Simulation summary

PBEsol predicts that Re on Si's site in zinc-blende GeSi in F-43m (ordered model, charge -1) has an on-site IFC of Re (isotropic) of 20.8 eV/Å².